antipolar Pbca-HfO₂ with 6.25% of the host cations replaced by neodymium and 1.56% of the oxygen sites left vacant to compensate, clamped to the polar phase's (111) plane at -2% biaxial strain, in its own lowest orientation, one quasi-random Hf30Nd2O63 cell / HSE06 on r²SCAN+rVV10 geometries (remark: not checked against measurements; 4f levels left out) / calculated electronic band gap (counting any defect levels) 4.9 eV
antiparallel bilayer of Sb2Te3 in AbCaB CbAcB stacking, sites lettered from the bottom, anions in capitals / rev-vdW-DF2 with spin-orbit coupling (remark: not checked against measurements; rough, as the gap is nearly or fully closed) / calculated electronic band gap 0.1 eV